gas-phase reaction WO(NH2)2Cl2 + NH3 → WO(NH2)3Cl + HCl by ωB97X-D3(BJ) => reacting W-Cl bond length in reactant 1 2.44 Å, BO_Mayer(W–Cl) of the reacting bond in reactant 1 0.80, Hirshfeld stockholder charge of the first reactant's tungsten atom 0.72 e, second reactant's reacting H–N bond length 1.01 Å, Mayer bond order (MBO) of the reactive H–N bond in the second reactant 1.00